We ran DFT (PBEsol) on CuGeP2 (I-42d) and found that its DOS near E_F (about ±0.2 eV) is 0.484 states/eV per atom. When the Ti-Cu-Al compound TiCu2Al (P4/mmm) is calculated with HSE06 hybrid DFT, the DOS near E_F (about ±0.2 eV) is 0.591 states/eV per atom and the ⟨v_F⟩ is 4.132 10⁵ m/s. We ran rMS-RPBEl on the Sc-Zn-Ga-Al compound ScZn2GaAl (Imm2) (using the LaZn2GaAl cell parameters) and found that its DOS near E_F (about ±0.2 eV) is 0.294 states/eV per atom. We ran rev-vdW-DF2 on niobium titanium silicide (NbTiSi2) (Amm2) and found that its DOS near E_F (about ±0.2 eV) is 0.623 states/eV per atom and its ⟨v_F⟩ is 3.695 10⁵ m/s. When the Nb-W compound NbW (Fd-3m) is calculated with HSE06 hybrid DFT, the DOS near E_F (about ±0.2 eV) is 0.624 states/eV per atom and the ⟨v_F⟩ is 7.742 10⁵ m/s. We ran HSE06 hybrid DFT on the V-Ta-Nb compound VTaNb (I4mm) and found that its DOS near E_F (about ±0.2 eV) is 1.240 states/eV per atom, its ⟨v_F⟩ is 4.563 10⁵ m/s, its c11 is 292.6 GPa, its c12 is 131.1 GPa, its c13 is 156.1 GPa and its c33 is 268.7 GPa. When the Ba-La compound Ba3La (Pmm2) (using the Ba3Sr cell parameters) is calculated with HSE06 hybrid DFT, the DOS near E_F (about ±0.2 eV) is 1.691 states/eV per atom. We ran DFT-LDA on Ga3AlN2As2 (Pmm2) and found that its DOS near E_F (about ±0.2 eV) is 0.131 states/eV per atom.